{"compound": "Ca6S5Se", "space_group": "C2/m", "system": "-3% uniaxial strain along [100]", "method": "evGW0@r2SCAN", "theoretical band gap [eV]": 4.24}
{"compound": "HfPt2S2Se4", "space_group": "C2/m", "method": "HSE06+D3(BJ)", "theoretical band gap [eV]": 0.91}
{"compound": "Sr5MgS6", "space_group": "C2/m", "method": "evGW@r2SCAN", "theoretical band gap [eV]": 4.50}
{"compound": "PdTeSe", "space_group": "No. 31", "method": "optB86b-vdW", "theoretical band gap [eV]": 0.00}
{"compound": "ZrNbSe4", "space_group": "P2/m", "method": "rVV10", "theoretical band gap [eV]": 0.00}
{"compound": "TiAs2S6", "space_group": "No. 146", "method": "HSE06+D3", "theoretical band gap [eV]": 2.24}
{"compound": "LuAu4In", "space_group": "Cmmm", "method": "HSE06 hybrid DFT", "theoretical band gap [eV]": 0.00}
{"compound": "Mn5Ge", "space_group": "Cmmm", "method": "WC", "remark": "doubtful", "theoretical band gap [eV]": 0.00}